Calculated properties

Formula  Symmetry  Case  Theory  Remark  Result
La3Ni4Si4  Immm  -  DFT (PBEsol)  -  volume per atom 17.9 Å3/atom
ε-Ti2N  P42/mnm  (110) surface  r2SCAN meta-GGA  -  electron work function 3.59 eV
Zr6PtBi2  P-62m  -  r2SCAN meta-GGA  -  ΔEf -0.61 eV/atom
α-silver gallium oxide  R-3m  neutral Va_O  HSE06 hybrid DFT  -  vacancy-induced change in total magnetic moment 0.00 μB
CaAg2Te2  P-3m1  (0001)-oriented surface  r2SCAN+rVV10  -  surface energy 0.51 J m⁻²
Cu3Au2  P4/m  (111)-oriented surface  r2SCAN meta-GGA  -  electron work function 4.69 eV
SrRh4Sb12  Im-3  -  r2SCAN meta-GGA  -  bulk modulus B 92 GPa
CsBe4(BO3)3  Pnma  H_i  derived from the study of a defect (r2SCAN, against HSE06's band edges), and from the study of self-trapping (r2SCAN, with the carrier's self-interaction removed)  -  energy change on substituting a proton for a hole -0.76 eV
U2C2Se  C2/c  -  r2SCAN+rVV10  -  largest atomic magnetic moment 1.75 μB; magnetisation μ0M 0.00 T; abs(P(EF)) 0.00 %; lowest energy among non-FM spin configurations, referenced to FM -12 meV per magnetic atom
Ag2MgGeO4  I-4  Zn_i  a hydrogen-like model (on r2SCAN's band mass)  a hydrogen-like estimate  donor CTL below the CB minimum 0.05 eV; deepest defect transition level, from the nearer of the VBM and CBM 0.19 eV
GdNiSi2  Cmcm  (131)-oriented surface  RPBE  -  ΔE_H (RPBE) -0.10 eV; ΔE_OH* (RPBE) -0.74 eV; E_ads(H) − E_ads(OH) (RPBE) 0.64 eV
zircon-type ScAsO4  I41/amd  (100) surface  band alignment in G0W0 (on r2SCAN's bands)  -  G₀W₀ ionization energy (IE) of the lowest-energy facet 9.79 eV